First-principles data

When the isolated neutral Be–I diatomic system (lowest-lying state found, measured from the free-atom dissociation limit) is calculated with scalar-relativistic MP2 (remark: not checked against measurements), the potential energy of interaction with the atoms 0.45 Å apart is 651.3 eV, the potential energy of interaction with the atoms 0.5 Å apart is 495.2 eV, the potential energy of interaction with the atoms 0.6 Å apart is 292.9 eV, the potential energy of interaction with the atoms 0.7 Å apart is 178.5 eV, the potential energy of interaction with the atoms 0.8 Å apart is 113.3 eV and the potential energy of interaction with the atoms 0.9 Å apart is 74.78 eV.
When the isolated neutral Ne–Si diatomic system (lowest-lying state found, measured from the free-atom dissociation limit) is calculated with scalar-relativistic MP2 (remark: not checked against measurements), the potential energy of interaction with the atoms 2.4 Å apart is 0.167 eV, the potential energy of interaction with the atoms 2.6 Å apart is 0.070 eV and the potential energy of interaction with the atoms 2.8 Å apart is 0.023 eV.
When the isolated neutral Ge–Rb diatomic system (lowest-lying state found, measured from the free-atom dissociation limit) is calculated with scalar-relativistic PBE0 (remark: not checked against measurements), the potential energy of interaction with the atoms 0.3 Å apart is 7674.9 eV, the potential energy of interaction with the atoms 0.35 Å apart is 5148.6 eV, the potential energy of interaction with the atoms 0.4 Å apart is 3600.8 eV, the potential energy of interaction with the atoms 0.45 Å apart is 2565.9 eV, the potential energy of interaction with the atoms 0.5 Å apart is 1881.1 eV and the potential energy of interaction with the atoms 0.6 Å apart is 1070.1 eV.
When the isolated neutral Fe–Ba diatomic system (lowest-lying state found, measured from the free-atom dissociation limit) is calculated with scalar-relativistic CCSD(T) (remark: not checked against measurements), the potential energy of interaction with the atoms 0.9 Å apart is 244.8 eV, the potential energy of interaction with the atoms 1 Å apart is 148.4 eV, the potential energy of interaction with the atoms 1.1 Å apart is 91.67 eV, the potential energy of interaction with the atoms 1.2 Å apart is 57.31 eV, the potential energy of interaction with the atoms 1.3 Å apart is 35.99 eV and the potential energy of interaction with the atoms 1.4 Å apart is 22.54 eV.
When an isolated pair of neutral Ca and Rb atoms (lowest electronic state found, relative to the separate atoms) is calculated with scalar-relativistic LDA (remark: not checked against measurements), the potential energy of interaction with the atoms 0.6 Å apart is 765.8 eV, the potential energy of interaction with the atoms 0.7 Å apart is 480.9 eV, the potential energy of interaction with the atoms 0.8 Å apart is 314.0 eV, the potential energy of interaction with the atoms 0.9 Å apart is 207.2 eV, the potential energy of interaction with the atoms 1 Å apart is 138.4 eV and the potential energy of interaction with the atoms 1.1 Å apart is 95.12 eV.
We ran scalar-relativistic PBE0 on an isolated pair of neutral O and I atoms (lowest electronic state found, relative to the separate atoms) (remark: not checked against measurements) and found that its potential energy of interaction with the atoms 0.2 Å apart is 7801.4 eV, its potential energy of interaction with the atoms 0.25 Å apart is 4808.8 eV, its potential energy of interaction with the atoms 0.3 Å apart is 3168.6 eV, its potential energy of interaction with the atoms 0.35 Å apart is 2208.1 eV, its potential energy of interaction with the atoms 0.4 Å apart is 1591.0 eV and its potential energy of interaction with the atoms 0.45 Å apart is 1160.4 eV.
When the isolated neutral Tc–In diatomic system (lowest-lying state found, measured from the free-atom dissociation limit) is calculated with scalar-relativistic LDA (remark: not checked against measurements), the potential energy of interaction with the atoms 2.4 Å apart is -2.515 eV.
When the isolated neutral Mg–Bi diatomic system (lowest-lying state found, measured from the free-atom dissociation limit) is calculated with scalar-relativistic ωB97M-V (remark: not checked against measurements; lacks spin-orbit coupling, which matters here), the potential energy of interaction with the atoms 1.6 Å apart is 13.49 eV, the potential energy of interaction with the atoms 1.8 Å apart is 6.470 eV, the potential energy of interaction with the atoms 2 Å apart is 2.834 eV, the potential energy of interaction with the atoms 2.2 Å apart is 1.029 eV, the potential energy of interaction with the atoms 2.4 Å apart is 0.240 eV and the potential energy of interaction with the atoms 2.6 Å apart is -0.070 eV.
We ran scalar-relativistic Hartree-Fock on an isolated pair of neutral La and Bi atoms (lowest electronic state found, relative to the separate atoms) (remark: not checked against measurements) and found that its potential energy of interaction with the atoms 0.9 Å apart is 630.4 eV, its potential energy of interaction with the atoms 1 Å apart is 407.8 eV and its potential energy of interaction with the atoms 1.1 Å apart is 270.5 eV.
We ran scalar-relativistic PBE0 on the isolated neutral Be–Tc diatomic system (lowest-lying state found, measured from the free-atom dissociation limit) (remark: not checked against measurements) and found that its potential energy of interaction with the atoms 0.8 Å apart is 80.47 eV, its potential energy of interaction with the atoms 0.9 Å apart is 48.61 eV, its potential energy of interaction with the atoms 1 Å apart is 29.60 eV, its potential energy of interaction with the atoms 1.1 Å apart is 18.18 eV, its potential energy of interaction with the atoms 1.2 Å apart is 10.91 eV and its potential energy of interaction with the atoms 1.3 Å apart is 6.480 eV.
When an isolated pair of neutral Cr and Xe atoms (lowest electronic state found, relative to the separate atoms) is calculated with scalar-relativistic ωB97M-V (remark: not checked against measurements), the potential energy of interaction with the atoms 2.2 Å apart is 2.027 eV, the potential energy of interaction with the atoms 2.4 Å apart is 0.990 eV, the potential energy of interaction with the atoms 2.6 Å apart is 0.498 eV, the potential energy of interaction with the atoms 2.8 Å apart is 0.270 eV, the potential energy of interaction with the atoms 3 Å apart is 0.161 eV and the potential energy of interaction with the atoms 3.25 Å apart is 0.095 eV.
We ran scalar-relativistic Hartree-Fock on the isolated neutral Hf–Au diatomic system (lowest-lying state found, measured from the free-atom dissociation limit) (remark: not checked against measurements; lacks spin-orbit coupling, which matters here) and found that its potential energy of interaction with the atoms 1.1 Å apart is 186.1 eV, its potential energy of interaction with the atoms 1.2 Å apart is 117.6 eV, its potential energy of interaction with the atoms 1.3 Å apart is 75.37 eV, its potential energy of interaction with the atoms 1.4 Å apart is 48.74 eV, its potential energy of interaction with the atoms 1.5 Å apart is 31.65 eV and its potential energy of interaction with the atoms 1.6 Å apart is 20.64 eV.
When an isolated pair of neutral He and Hg atoms (lowest electronic state found, relative to the separate atoms) is calculated with scalar-relativistic PBE0 (remark: not checked against measurements), the potential energy of interaction with the atoms 1.4 Å apart is 5.857 eV, the potential energy of interaction with the atoms 1.5 Å apart is 4.225 eV, the potential energy of interaction with the atoms 1.6 Å apart is 3.084 eV, the potential energy of interaction with the atoms 1.8 Å apart is 1.679 eV, the potential energy of interaction with the atoms 2 Å apart is 0.925 eV and the potential energy of interaction with the atoms 2.2 Å apart is 0.508 eV.
When the isolated neutral Na–Ti diatomic system (lowest-lying state found, measured from the free-atom dissociation limit) is calculated with scalar-relativistic PBE0 (remark: not checked against measurements), the potential energy of interaction with the atoms 0.4 Å apart is 1070.7 eV, the potential energy of interaction with the atoms 0.45 Å apart is 764.5 eV, the potential energy of interaction with the atoms 0.5 Å apart is 554.5 eV, the potential energy of interaction with the atoms 0.6 Å apart is 311.3 eV, the potential energy of interaction with the atoms 0.7 Å apart is 190.3 eV and the potential energy of interaction with the atoms 0.8 Å apart is 125.3 eV.
We ran scalar-relativistic CCSD(T) on the isolated neutral Sc–Pb diatomic system (lowest-lying state found, measured from the free-atom dissociation limit) (remark: not checked against measurements) and found that its potential energy of interaction with the atoms 0.45 Å apart is 3185.6 eV, its potential energy of interaction with the atoms 0.5 Å apart is 2325.9 eV, its potential energy of interaction with the atoms 0.6 Å apart is 1315.1 eV, its potential energy of interaction with the atoms 0.7 Å apart is 765.2 eV, its potential energy of interaction with the atoms 0.8 Å apart is 463.8 eV and its potential energy of interaction with the atoms 0.9 Å apart is 294.1 eV.
When the isolated neutral Ca–Xe diatomic system (lowest-lying state found, measured from the free-atom dissociation limit) is calculated with scalar-relativistic ωB97M-V (remark: not checked against measurements), the potential energy of interaction with the atoms 0.25 Å apart is 11000.0 eV, the potential energy of interaction with the atoms 0.3 Å apart is 7134.4 eV, the potential energy of interaction with the atoms 0.35 Å apart is 4820.0 eV, the potential energy of interaction with the atoms 0.4 Å apart is 3394.6 eV, the potential energy of interaction with the atoms 0.45 Å apart is 2477.4 eV and the potential energy of interaction with the atoms 0.5 Å apart is 1854.1 eV.